[rev-vdW-DF2] the reaction Al(C2H5)2* + NiCl2* → Al(C2H5)2Cl* + NiCl* on Al/Ni-terminated NiAl(110) (remark: the saddle is only one stage's, and another may be higher; DFT didn't follow the whole path): d(Ni–Cl) at the transition state for the bond being cleaved = 3.89 Å, Al-Cl bond length in the transition state (forming bond) = 2.35 Å, magnitude of the imaginary vibrational wavenumber at the saddle point, slab kept rigid = 20 cm^-1, Bader charge on the adsorbate in the transition state (net) = -1.04 e, ΔE_ZPE‡ for the forward reaction = -0.01 eV